Computed values

| formula | case | functional | remark | total-energy difference E_tot − E_tot(AbbA BcA) [meV per unit cell] |
|---|---|---|---|---|
| parallel bilayer of CdI2-type ZnBr2 on GaSe in AbbA CaB stacking | sites lettered from the bottom, anions in capitals, strained to a common lattice | HSE06-D3(BJ) on r2SCAN+rVV10 geometries | not checked against measurements; sensitive to the layer spacing, which this method didn't relax | 0.62 |